DFT results

We ran PBEsol on Ba₃Sr₃AsP₂Br₃ (#8) (remark: doubtful) and found that its hole conductivity effective mass (directional harmonic mean) is 2.039 m_e.

When Sn2Y2Cu2As3P (Cm) is calculated with HISS, the mean atomic volume is 22.7 Å^3/atom.

We ran HISS on delafossite PtCoO₂ (+3% biaxial strain in the (10-10) plane) (remark: without LO-TO splitting) and found that its highest optical phonon frequency at Γ is 741 1/cm. Experimentally, unstrained PtCoO2 (delafossite, R-3m) has a highest zone-centre phonon of 728 cm⁻¹ (A1g, highest of Raman-active modes only, Raman scattering).

We ran PBEsol on Si₅C₃ (#160) and found that its computed E_gap is 0.00 eV.

We ran LDA+U on Hf₂TiO₆ (#12) and found that its CBM effective mass is 1.76 m_e.

When KScTe2 (P63/mmc) (on the lattice of RbScTe2) is calculated with HSE06, the computed minimum direct band gap is 2.236 eV.

We ran PET-OMAD-S (machine-learned potential) on ordered AlP₀.₅As₀.₂₅Sb₀.₂₅ (#121) and found that its elastic stiffness coefficient c44 is 46.70 GPa, its Poisson's ratio from the Hill-averaged bulk and shear moduli is 0.277, its calculated Vickers hardness (empirical relation) is 5.482 GPa, its longitudinal sound velocity v_l (polycrystalline) is 5.965 km s⁻¹, its polycrystalline transverse sound velocity is 3.311 km s⁻¹ and its Debye temperature (elastic) is 386.2 K.

We ran PBEsol on Mg6HgO7 (I4/mmm) and found that its elastic stiffness coefficient c33 is 190.2 GPa, its elastic stiffness coefficient c44 is 74.46 GPa, its Poisson's ratio from the Hill-averaged bulk and shear moduli is 0.275, its longitudinal sound velocity v_l (polycrystalline) is 6.831 km s⁻¹, its polycrystalline transverse sound velocity is 3.804 km s⁻¹ and its Debye temperature (elastic) is 577.7 K.